Task: estimate the rev-vdW-DF2//r2SCAN+rVV10 result for H2 adsorbed on a full inhibitor layer of hexafluoroacetylacetone (enol) (bound by Hhfac + NH2* → C5HO2F6* + NH3; 1.7 per nm²) on amorphous Si3N4 with 4.3 NH2 and 4.3 NH per nm² (1.16 nm² cell) (remark: r2SCAN+rVV10 missed its lab check on layers' densities and losses; one patch of a glass that a learned potential made; the slab has a lower form).
Answer: molecular ΔE<sub>ads</sub> (negative for binding) -0.06 eV

Q: What does r2SCAN+rVV10 give for tricarbonyl(trimethylenemethane)ruthenium adsorbed on a full inhibitor layer of benzotriazole (bound by benzotriazole → C6H5N3*; 1.9 per nm²), less one molecule per cell, on clean Ru(0001) surface (slab cell with a surface area of 1.57 nm²) (remark: not checked against measurements)?
A: The molecular ΔE<sub>ads</sub> (negative for binding) is -3.78 eV.

Q: What does HSE06-D3(BJ)//r2SCAN+rVV10 give for trimethylamine adsorbed on OH-terminated amorphous Al<sub>2</sub>O<sub>3</sub> (7.2 OH nm⁻²) (slab cell with a surface area of 1.11 nm²) (remark: not checked against measurements; one patch of a glass that a learned potential made; the slab has a lower form)?
A: The molecular ΔE<sub>ads</sub> (negative for binding) is -1.35 eV.

Q: What does HSE06-D3(BJ)//r2SCAN+rVV10 give for tetrakis(dimethylamido)hafnium adsorbed on a full inhibitor layer of tris(dimethylamino)(methyl)silane (bound by SiMe(NMe2)3 + H* → SiC5H15N2* + C2H7N; 1.4 per nm²) on OH-terminated amorphous SiO<sub>2</sub> (4.1 OH nm⁻²) (slab cell with a surface area of 1.45 nm²) (remark: not checked against measurements; one patch of a glass that a learned potential made; the slab has a lower form)?
A: The molecular ΔE<sub>ads</sub> (negative for binding) is -0.99 eV.

Task: estimate the rev-vdW-DF2//r2SCAN+rVV10 result for MoCl5 adsorbed on a full inhibitor layer of butanethiol (bound by BuSH → C4H9* + S* + ½ H2; 2.7 per nm²), less one molecule per cell, on bare W(110) (1.48 nm² cell) (remark: not checked against measurements).
Answer: molecular ΔE<sub>ads</sub> (negative for binding) -5.20 eV

Task: estimate the optB88-vdW//r2SCAN+rVV10 result for bis(cyclopentadienyl)dihydridomolybdenum adsorbed on Cu2O(100) with 5.6 bridging OH per nm² (a model of copper's native oxide) (1.43 nm² cell) (remark: not checked against measurements).
Answer: molecular ΔE<sub>ads</sub> (negative for binding) -1.06 eV

Task: estimate the RPBE//r2SCAN+rVV10 result for tetrakis(dimethylamido)zirconium adsorbed on bare Cu(111) (0.88 nm² cell) (remark: not checked against measurements; crowded by its periodic images).
Answer: molecular ΔE<sub>ads</sub> (negative for binding) 1.54 eV

Task: estimate the rev-vdW-DF2//r2SCAN+rVV10 result for tetrakis(dimethylamido)zirconium adsorbed on clean Mo(110) surface (slab cell with a surface area of 1.12 nm²) (remark: this method missed its lab check on desorption; crowded by its periodic images).
Answer: molecular ΔE<sub>ads</sub> (negative for binding) -3.40 eV

Q: What does ωB97M-V//r2SCAN+rVV10 give for bis(cyclopentadienyl)dimethylhafnium adsorbed on a full inhibitor layer of aniline (bound by aniline + OH* → C6H6N* + H2O; 4.2 per nm²) on amorphous HfO2 with 6.7 OH per nm² (1.19 nm² cell) (remark: not checked against measurements; one patch of a glass that a learned potential made)?
A: The molecular ΔE<sub>ads</sub> (negative for binding) is -0.80 eV.

Q: What does HSE06-D3(BJ)//r2SCAN+rVV10 give for butanethiol adsorbed on native oxide of tungsten, modeled as amorphous WO<sub>3</sub> with 4.1 OH per nm² (slab cell with a surface area of 1.46 nm²) (remark: not checked against measurements; one patch of a glass that a learned potential made)?
A: The molecular ΔE<sub>ads</sub> (negative for binding) is -1.01 eV.

Q: What does r2SCAN+rVV10 give for bis(ethylcyclopentadienyl)ruthenium adsorbed on a full inhibitor layer of butanethiol (bound by BuSH → C4H9S* + ½ H2; 6.1 per nm²) on bare Co(0001) (1.47 nm² cell) (remark: not checked against measurements)?
A: The molecular ΔE<sub>ads</sub> (negative for binding) is -0.50 eV.

Q: What does r2SCAN+rVV10 give for bis(ethylcyclopentadienyl)ruthenium adsorbed on a full inhibitor layer of aniline (bound by aniline + OH* → C6H6N* + H2O; 3.6 per nm²) on w-CoO(0001) with a bridging OH density of 5.7 × 10¹⁴ cm⁻² (Co native oxide model) (slab cell with a surface area of 1.40 nm²) (remark: not checked against measurements)?
A: The molecular ΔE<sub>ads</sub> (negative for binding) is -0.76 eV.

Q: What does rev-vdW-DF2//r2SCAN+rVV10 give for RuO4 adsorbed on a full inhibitor layer of HCOOH (bound by HCOOH → CHO2* + ½ H2; 5.6 per nm²), less one molecule per cell, on TiN (100), bare (slab cell with a surface area of 1.78 nm²) (remark: not checked against measurements)?
A: The molecular ΔE<sub>ads</sub> (negative for binding) is -3.78 eV.

Task: estimate the r2SCAN+rVV10 result for tetrakis(dimethylamido)hafnium adsorbed on a full inhibitor layer of butylphosphonic acid (bound by BuPO3H2 + OH* → PC4H10O3* + H2O; 3.4 per nm²) on OH-terminated amorphous TiO<sub>2</sub> (4.1 OH nm⁻²) (slab cell with a surface area of 1.46 nm²) (remark: not checked against measurements; one patch of a glass that a learned potential made).
Answer: molecular ΔE<sub>ads</sub> (negative for binding) -1.01 eV

Task: estimate the rev-vdW-DF2//r2SCAN+rVV10 result for tricarbonyl(trimethylenemethane)ruthenium adsorbed on a full inhibitor layer of acetic acid (bound by AcOH + OH* → C2H3O2* + H2O; 4.5 per nm²), less one molecule per cell, on hydroxylated m-ZrO<sub>2</sub>(-111) surface (4.5 bridging OH/nm²) (slab cell with a surface area of 1.33 nm²) (remark: not checked against measurements).
Answer: molecular ΔE<sub>ads</sub> (negative for binding) -0.74 eV

Task: estimate the r2SCAN+rVV10 result for (1-ethyl-1,4-cyclohexadiene)(ethylbenzene)ruthenium adsorbed on clean Pt(111) surface (slab cell with a surface area of 1.07 nm²) (remark: crowded by its periodic images; its electronic state is in doubt; the adsorbed molecule has a nearly broken bond).
Answer: molecular ΔE<sub>ads</sub> (negative for binding) -3.61 eV